First-principles data

r²SCAN gives the (1-11) surface plane of triclinic YIn24Al7N32 [P1, No. 1] a surface energy γ of 1.6 J m-2.

RPBE predicts that the (001) surface plane of tetragonal CrPt2 [I4/mmm, No. 139] has a surface energy γ of 1.2 J m-2.

r²SCAN gives the (201) surface plane of tetragonal Sc2CdGe2 [P4/mbm, No. 127] a surface energy γ of 1.1 J m-2.

r²SCAN predicts that the (11-20) surface plane of hexagonal GdMgAu [P-62m, No. 189] has a surface energy γ of 1.0 J m-2.

r²SCAN gives the (20-1) surface of HfNbO4 [C2/m] a surface energy γ of 1.1 J m-2.

r²SCAN predicts that the (010) surface plane of orthorhombic Bi2SiO5 [Cmc21, No. 36] has a surface energy γ of 0.7 J m-2.

r²SCAN predicts that the (101) surface plane of tetragonal Rb4AuO4 [I4/m, No. 87] has a surface energy γ of 0.3 J m-2.

r²SCAN gives the (110) surface plane of orthorhombic PbHf2O5 [Cmmm, No. 65] a surface energy γ of 0.8 J m-2.

r²SCAN gives the (116) surface of ZnSnBi2 [I-42d] a surface energy γ of 0.4 J m-2.

r²SCAN gives the (110) surface of InAl26P27 [F-43m] a surface energy γ of 1.0 J m-2.

r2SCAN+rVV10 gives the (11-20) surface plane of hexagonal MgAl5 [P6/mmm, No. 191] a surface energy γ of 0.8 J m-2.

r²SCAN gives the (100) surface plane of double perovskite Ba2MgMoO6 a surface energy γ of 1.2 J m-2.

r²SCAN predicts that the (130) surface plane of orthorhombic BiMg2O2(AsO4) [Cmcm, No. 63] has a surface energy γ of 0.8 J m-2.

r²SCAN predicts that the (105) surface plane of tetragonal ordered Mg0.125Zn0.875SnAs2 [I-4, No. 82] has a surface energy γ of 0.8 J m-2.

r²SCAN gives the (101) surface of Cu2MgSnS4 [I-4] (remark: may be polar) a surface energy γ of 0.6 J m-2.

r²SCAN gives the (51-1) surface of Y3GeN2 [C2/m] a surface energy γ of 1.0 J m-2.